First-principles data

Formula, Symmetry, System, Theory, Remark, Electron band mass [mₑ]
cubic Rb₂KAsF₆, "Fm3̄m, No. 225", lattice parameters set to Rb₂KInF₆ values, mBJ, doubtful, 2.09